r²SCAN+rVV10 gives the ligand transfer F* + AlCl3 → Cl* + AlFCl2, which hands Cl to a top Si atom (originally bonded to 3 O and 1 F) on alpha-cristobalite SiO<sub>2</sub> (101) surface bearing 4.9 F per square nanometre (1.63 nm² slab cell) (remark: this method missed its lab check on barriers; a higher saddle may lie on the way) an energy barrier from the adsorbed state of 0.89 eV, a transition state energy with respect to the separated reactants of 0.18 eV, a reverse barrier from the adsorbed products of 0.70 eV and a max_(i<j) (E<sub>j</sub> − E<sub>i</sub>) along the reaction path, including desorption of 1.02 eV.
r²SCAN+rVV10 predicts that the reaction Hf(NMe2)4 → Hf(NMe2)3* + NMe2* (dissociative adsorption) on pristine amorphous HfO<sub>2</sub> (A<sub>cell</sub> = 1.19 nm²) (remark: this method missed its lab check on barriers; a higher saddle may lie on the way; one patch of a glass that a learned potential made; the saddle covers only a later part of the step; the saddle may be that of another motion) has an activation barrier (from the start of the path) of 0.93 eV, a TS energy relative to isolated reactants of -3.05 eV and an E<sub>a</sub>,rev of 0.11 eV.
r²SCAN+rVV10 predicts that the reaction MoO2Cl2 → MoOCl2(H)* + O* (in which the surface's Si-Si bond parts, with what it took from the surface in brackets) on Si(100)-(2×1) with one Si–OH and one Si–H per dimer and all Si–OH sites along the same edge of the row (in-plane cell area 1.18 nm²) (remark: this method missed its lab check on barriers) has a reaction barrier from the adsorbed state of 1.21 eV and an E<sub>TS</sub> relative to the separated reactants of 0.26 eV.
rev-vdW-DF2//r²SCAN+rVV10 gives the reaction C6H4N3* + H* → benzotriazole at a full inhibitor layer of benzotriazole (bound by benzotriazole + NH2* → C6H4N3* + NH3; 3.4 per nm²) on amorphous Si<sub>3</sub>N<sub>4</sub> with surface densities of 4.3 NH<sub>2</sub> and 4.3 NH per nm² (in-plane cell area 1.16 nm²) (remark: r2SCAN+rVV10 missed its lab check on layers' densities and losses; its edge-sharing tetrahedra may be unusually reactive; one patch of a glass that a learned potential made; the products lie above the transition state; the saddle may be that of another motion; the slab has a lower form) a reaction barrier of 2.97 eV and a largest barrier from a minimum on the path itself of 3.11 eV.
r²SCAN+rVV10 gives the etch step *Al + *Br → AlBr(g) (the Al is an adatom, and takes Br from the terrace) on Al(111) with 0.9×10¹⁴ cm⁻² Br adsorbed on the terrace (1.10 nm² slab cell) (remark: not checked against measurements; the saddle may be that of another motion) an activation barrier from the start of the path of 0.01 eV, a reverse barrier from the adsorbed products of 0.20 eV and a max_(i<j) (E<sub>j</sub> − E<sub>i</sub>) along the reaction path, including desorption of 1.45 eV.
HSE06-D3(BJ)//r²SCAN+rVV10 predicts that the reaction H* + H* → H2(g) (recombinative desorption) at the two atoms of one dimer (Ge-H and Ge-H) on otherwise adsorbate-free Si<sub>0.5</sub>Ge<sub>0.5</sub>(001) 2×1 surface, epitaxially strained to Si (−2.0%) (in-plane supercell area 2.36 nm²) (remark: r2SCAN+rVV10 missed its lab check on barriers; a higher saddle may lie on the way; one random arrangement of the alloy; other bonds change too; the surface rearranged as it relaxed) has an activation energy E<sub>a</sub> of 2.00 eV and a reverse barrier from the adsorbed products of 0.91 eV.
optB88-vdW//r²SCAN+rVV10 predicts that the reaction MoOF5* + H2 → MoHOF4* + HF on amorphous Al2O3 with 7.2 OH per nm², carrying the product of MoF6 → MoF5* + F* (with one of the surface's O pulled off it and onto the Mo in the product's settled form, so that the unit has no bond to the surface) (in-plane cell area 1.11 nm²) (remark: not checked against measurements; one patch of a glass that a learned potential made; the precursor's own reaction is doubtful; the slab has a lower form) has a reaction barrier from the adsorbed state of 1.72 eV, an E<sub>TS</sub> relative to the separated reactants of 1.60 eV, a reaction energy with the products still adsorbed, referenced to the separated reactants of 0.62 eV, an E(separated products) − E(separated reactants) of 1.19 eV and an E<sub>des</sub> of the gaseous product of 0.58 eV.
r²SCAN+rVV10 gives the reaction TiCl4 → TiCl3* + Cl* (dissociative adsorption) on (2×2) oxygen-covered Ru(0001) surface at 1/4 monolayer coverage in hcp sites (in-plane supercell area 1.01 nm²) (remark: this method missed its lab check on barriers; the saddle may be that of another motion) an energy barrier measured from the adsorbed state of 0.30 eV, an E<sub>TS</sub> relative to separated reactants of -2.53 eV and an E<sub>a</sub>,rev of 0.14 eV.
rev-vdW-DF2//r²SCAN+rVV10 predicts that the reaction MoCl5 → MoCl4* + Cl* at a full inhibitor layer of imidazole (bound by imidazole → C3H3N2* + ½ H2; 5.9 per nm²) on clean Mo(110) (in-plane cell area 1.54 nm²) (remark: not checked against measurements; the adsorbed precursor is ionized, so this holds only at about one per cell) has a reaction barrier from the adsorbed state of 1.73 eV.
ωB97M-V//r²SCAN+rVV10 predicts that the reaction NH2* + H* → NH3(g) (recombinative desorption) at two neighbouring top atoms (Ga-NH2 and Ga-H) on otherwise hydrogen-covered GaN (0001) face with a single Al atom incorporated at the closest equivalent outermost-layer site not directly bonded to the reaction center (0.75 ML H coverage, 1.05 nm² surface cell) (remark: r2SCAN+rVV10 missed its lab check on barriers; the surface rearranged as it relaxed) has an E<sub>a</sub> (relative to the path's starting point) of 1.95 eV, a reverse barrier from the adsorbed products of 0.70 eV and a ΔE‡_overall, largest rise from any state to a subsequent one, desorption step included of 3.20 eV.
rev-vdW-DF2//r²SCAN+rVV10 predicts that the ligand transfer F* + Si(CH3)3(NMe2) → NMe2* + SiF(CH3)3, which hands NMe2 to a top Zr atom (originally bonded to 6 F) on β-ZrF4(100) (1.54 nm² cell) (remark: r2SCAN+rVV10 missed its lab check on barriers; a lower path may exist) has an energy barrier from the adsorbed state of 1.36 eV, a transition state energy with respect to the separated reactants of -0.01 eV, a reverse barrier from the adsorbed products of 0.85 eV and a max_(i<j) (E<sub>j</sub> − E<sub>i</sub>) along the reaction path, including desorption of 1.36 eV.
HSE06-D3(BJ)//r²SCAN+rVV10 gives the reaction In(CH3)3(g) + H* → In(CH3)2* + CH4(g) (exchange with a surface group; the molecule's C atom bonds to the surface group's H atom, and the rest of the molecule stays on the surface) at a surface N atom on H-terminated GaN(000-1) (0.75 ML H coverage, 1.05 nm² surface cell) (remark: not checked against measurements) an energy barrier measured from the adsorbed state of 1.45 eV, an E<sub>TS</sub> relative to separated reactants of -0.53 eV and a reverse barrier from the adsorbed products of 1.10 eV.